Simulation summary

r²SCAN+U run on Ag2CuF6Mg (P2_1/c) finished: field gradient Vzz (Ag) = 2.90 ×10²¹ V/m², field gradient's asymmetry (Ag) = 0.90, field gradient Vzz (Cu) = 29.7 ×10²¹ V/m², field gradient's asymmetry (Cu) = 0.03, quadrupole coupling size (Cu) = 158 MHz, highest NQR line (Cu) = 79.1 MHz
r2SCAN run on Cu5Au2Ga2 (P-1) finished: field gradient Vzz (Ga) = 7.17 ×10²¹ V/m², field gradient's asymmetry (Ga) = 0.97, quadrupole coupling size (Ga) = 29.6 MHz, highest NQR line (Ga) = 17.0 MHz
r2SCAN run on RbCrUO6(OH)·H2O (P21/c) finished: field gradient Vzz (Rb) = -4.40 ×10²¹ V/m², field gradient's asymmetry (Rb) = 0.48, quadrupole coupling size (Rb) = 14.2 MHz, highest NQR line (Rb) = 7.37 MHz, field gradient Vzz (Cr) = -1.38 ×10²¹ V/m², field gradient's asymmetry (Cr) = 0.89
r2SCAN run on AgZn4Al5 (C2/m) finished: field gradient Vzz (Ag) = -1.27 ×10²¹ V/m², field gradient's asymmetry (Ag) = 0.64
r2SCAN run on CoNiSi2Zr (I-4m2) finished: field gradient Vzz (Si) = 1.35 ×10²¹ V/m², field gradient's asymmetry (Si) = 0.42
r2SCAN run on alpha′H-C2S finished: field gradient Vzz (Si) = 0.75 ×10²¹ V/m², field gradient's asymmetry (Si) = 0.80
r2SCAN run on GeLaZr (I4/mmm) finished: field gradient Vzz (La) = 0.08 ×10²¹ V/m², field gradient's asymmetry (La) = 0.00, quadrupole coupling size (La) = 0.418 MHz, highest NQR line (La) = 0.090 MHz, field gradient Vzz (Zr) = 5.34 ×10²¹ V/m², field gradient's asymmetry (Zr) = 0.25
r²SCAN+rVV10 run on CeCsFS2 (P2_1/m) finished: field gradient Vzz (F) = 1.78 ×10²¹ V/m², field gradient's asymmetry (F) = 0.18
r²SCAN+rVV10 run on AgSn5Te6 (C2/m) finished: field gradient Vzz (Ag) = -0.86 ×10²¹ V/m², field gradient's asymmetry (Ag) = 0.13
r2SCAN run on Cu2Pd2V (C2/m) finished: field gradient Vzz (V) = -2.69 ×10²¹ V/m², field gradient's asymmetry (V) = 0.58, quadrupole coupling size (V) = 3.39 MHz, highest NQR line (V) = 0.701 MHz, field gradient Vzz (Pd) = -5.08 ×10²¹ V/m², field gradient's asymmetry (Pd) = 0.07
r2SCAN run on O8SnW2 (P2/c) finished: field gradient Vzz (Sn) = -6.96 ×10²¹ V/m², field gradient's asymmetry (Sn) = 0.25, field gradient Vzz (W) = 18.1 ×10²¹ V/m², field gradient's asymmetry (W) = 0.63
r2SCAN run on AlMoSc (Imma) finished: field gradient Vzz (Sc) = -1.39 ×10²¹ V/m², field gradient's asymmetry (Sc) = 0.22, quadrupole coupling size (Sc) = 7.42 MHz, highest NQR line (Sc) = 1.58 MHz, field gradient Vzz (Mo) = 8.80 ×10²¹ V/m², field gradient's asymmetry (Mo) = 0.26
r2SCAN run on LaAl2 (lanthanum dialuminide) (Imma) finished: field gradient Vzz (Al) = 1.30 ×10²¹ V/m², field gradient's asymmetry (Al) = 0.03, quadrupole coupling size (Al) = 4.61 MHz, highest NQR line (Al) = 1.38 MHz
r2SCAN run on Ca2In2Mg15 (R-3m) finished: field gradient Vzz (Ca) = 0.61 ×10²¹ V/m², field gradient's asymmetry (Ca) = 0.00, quadrupole coupling size (Ca) = 0.602 MHz, highest NQR line (Ca) = 0.129 MHz, field gradient Vzz (In) = -1.75 ×10²¹ V/m², field gradient's asymmetry (In) = 0.00
r2SCAN run on AgMgSn2 (P4/mmm) finished: field gradient Vzz (Mg) = -0.13 ×10²¹ V/m², field gradient's asymmetry (Mg) = 0.00, quadrupole coupling size (Mg) = 0.623 MHz, highest NQR line (Mg) = 0.187 MHz, field gradient Vzz (Ag) = -0.86 ×10²¹ V/m², field gradient's asymmetry (Ag) = 0.00
r²SCAN+rVV10 run on C2H7GdO8S (P-1) finished: field gradient Vzz (Gd) = 5.53 ×10²¹ V/m², field gradient's asymmetry (Gd) = 0.48, quadrupole coupling size (Gd) = 170 MHz, highest NQR line (Gd) = 88.0 MHz, field gradient Vzz (S) = -1.02 ×10²¹ V/m², field gradient's asymmetry (S) = 0.91
r2SCAN run on MnRhS4Ti (Cm) finished: field gradient Vzz (Mn) = -1.87 ×10²¹ V/m², field gradient's asymmetry (Mn) = 0.17, quadrupole coupling size (Mn) = 14.9 MHz, highest NQR line (Mn) = 4.44 MHz, field gradient Vzz (Rh) = 0.93 ×10²¹ V/m², field gradient's asymmetry (Rh) = 0.80
r2SCAN run on F4MoO2Tl2 (Ama2) finished: field gradient Vzz (Mo) = 10.9 ×10²¹ V/m², field gradient's asymmetry (Mo) = 0.54, quadrupole coupling size (Mo) = 5.78 MHz, highest NQR line (Mo) = 1.65 MHz, field gradient Vzz (O) = 5.50 ×10²¹ V/m², field gradient's asymmetry (O) = 0.22
r2SCAN run on Rh2TiZn (P4/mmm) finished: field gradient Vzz (Ti) = -0.96 ×10²¹ V/m², field gradient's asymmetry (Ti) = 0.00, quadrupole coupling size (Ti) = 5.73 MHz, highest NQR line (Ti) = 1.23 MHz, field gradient Vzz (Rh) = -7.35 ×10²¹ V/m², field gradient's asymmetry (Rh) = 0.40
r2SCAN run on InRh2Ta (P4/mmm) finished: field gradient Vzz (Rh) = 1.49 ×10²¹ V/m², field gradient's asymmetry (Rh) = 0.00, field gradient Vzz (Ta) = 4.04 ×10²¹ V/m², field gradient's asymmetry (Ta) = 0.00, quadrupole coupling size (Ta) = 310 MHz, highest NQR line (Ta) = 66.4 MHz
r²SCAN+rVV10 run on Cl8NaRbTl2 (I-4) finished: field gradient Vzz (Rb) = -0.23 ×10²¹ V/m², field gradient's asymmetry (Rb) = 0.00, quadrupole coupling size (Rb) = 0.743 MHz, highest NQR line (Rb) = 0.371 MHz, field gradient Vzz (Na) = 0.175 ×10²¹ V/m², field gradient's asymmetry (Na) = 0.00
r2SCAN run on Li3SbS3 (Pna21) finished: field gradient Vzz (Sb) = -25.6 ×10²¹ V/m², field gradient's asymmetry (Sb) = 0.11, quadrupole coupling size (Sb) = 336 MHz, highest NQR line (Sb) = 101 MHz
r²SCAN+rVV10 run on C6H5FeO5S (C2/c) finished: field gradient Vzz (Fe) = -4.98 ×10²¹ V/m², field gradient's asymmetry (Fe) = 0.26, field gradient Vzz (S) = 15.0 ×10²¹ V/m², field gradient's asymmetry (S) = 0.59, quadrupole coupling size (S) = 25.2 MHz, highest NQR line (S) = 13.3 MHz
r²SCAN+rVV10 run on AsBiBr2Ca4 (P2/m) finished: field gradient Vzz (Bi) = 12.6 ×10²¹ V/m², field gradient's asymmetry (Bi) = 0.66, quadrupole coupling size (Bi) = 129 MHz, highest NQR line (Bi) = 20.7 MHz, field gradient Vzz (As) = 4.32 ×10²¹ V/m², field gradient's asymmetry (As) = 0.60